An ordered alloy with Li on 1 of 16 Mo sites in Mo (space group Im-3m) (neutral Mo15Li cell of symmetry Pm-3m) was studied in r²SCAN (remark: good to about 1 Å³), where its volume change per Li atom (from the pure host) equals -3.0 Å³.